Computed values

DFT (PBEsol) gives a neutral missing Ge atom (site 1 of 2) in Pt2Ge (P31m) (27 atoms per supercell) a density of electronic states g(E) within roughly 0.4 eV on either side of the Fermi level of 0.398 states/eV per atom.

DFT (PBEsol) predicts that HfZr3CN3 (I4mm) has a density of electronic states g(E) within roughly 0.4 eV on either side of the Fermi level of 0.273 states/eV per atom.

DFT (PBEsol) gives P substituting for C (site 3 of 4) in VSi3C4 (P3m1) (1 in 16) a density of electronic states g(E) within roughly 0.4 eV on either side of the Fermi level of 0.332 states/eV per atom, a spin polarisation of the electronic states near the Fermi level of 24.10 % and a maximum spin magnetic moment on a single atom of 0.734 μ_B.

PBE+D3(BJ) gives the neutral O interstitial in Ga2Al2N2AsP (P2) (32 atoms per supercell) (remark: doubtful) a density of electronic states g(E) within roughly 0.4 eV on either side of the Fermi level of 0.102 states/eV per atom.